DFT results

1. MoO3 [P-1]: r2SCANh net moment 0.00 μB/atom
2. LiNi2P2 [I4/mmm]: GGA-PBEsol net moment 0.00 μB/atom